## La2NiPt4Sb3 (P-4m2)
r2SCAN meta-GGA results
magnitude of the spin contribution to the nickel magnetic moment in the presence of SOC: 0.77 μB
net spin magnetic moment including spin–orbit interaction: 0.73 μB per formula unit

## Eu2TaN3 (Cmc2_1, orthorhombic)
r2SCAN meta-GGA results
magnitude of the spin contribution to the europium magnetic moment in the presence of SOC: 6.57 μB
net spin magnetic moment including spin–orbit interaction: 13.95 μB per formula unit